[r²SCAN molecular dynamics] rearranged form of fluorinated monoclinic HfO2(-111), with F, then modified (O replaced by 2 F: 4.6 per nm²), recoil ejection of HfF4 from the surface, kick along the outward normal to the group HfF4 as a whole with ligands that it shared with its neighbours, which has 2 Hf-F and 2 F-Hf bonds to the surface and whose Hf lies 1.26 Å below the highest atom, 1.31 nm² cell at 0 K, one trajectory after a recoil of 4.253 eV (remark: may be off, as the trajectory didn't conserve energy well): Δz of HfF₄ at 32.04 fs = 0.53 Å, Δz of HfF₄ at 71.04 fs = 1.03 Å, Δz of HfF₄ at 119.04 fs = 1.51 Å, Δz of HfF₄ at 185.04 fs = 2.02 Å, Δz of HfF₄ at 263.04 fs = 2.50 Å, Δz of HfF₄ at 359.03 fs = 3.01 Å
[r2SCAN meta-GGA] a-GaZnO (Ga:Zn = 2:1), Zn atom (bonded to 5 O; 3.23 Å from the defect) at interstitial H (charge -1; as H on metal; nearest metals Ga at 1.6 Å, Zn at 2.5 Å, Zn at 3.0 Å, Zn at 3.1 Å and Zn at 3.2 Å) (remark: such values missed their lab check; a learned potential made the glass; usually not the lowest form at this charge): nuclear quadrupole coupling constant C_Q of ⁶⁷Zn = 16.9 MHz, ηQ = 0.19
[r²SCAN+rVV10//rev-vdW-DF2] dissociation of adsorbed Rh(CH₂CHCH₂)₃ into adsorbed Rh(CH₂CHCH₂)₂(CH₂CHCH) and H on O-precovered Rh(111) (10.2 O atoms per nm²), lateral cell area: 1.57 nm² (remark: the same calculation in rev-vdW-DF2 missed its lab check on clean surfaces' barriers; the clean surface was searched harder than the layer; the slab's lower magnetic state isn't used; it binds differently on the clean surface): transition-state destabilization relative to the clean surface, both energies referenced to the gas (positive = less stable) = -0.16 eV
[TASK on r²SCAN geometries] BAs (F-43m) with Si on 3.12% of the B sites (1.1×10²¹ cm⁻³), periodic array of neutral dopants, at the undoped r2SCAN lattice, no spin-orbit coupling (remark: not checked against measurements): number of conduction electrons per impurity atom = 1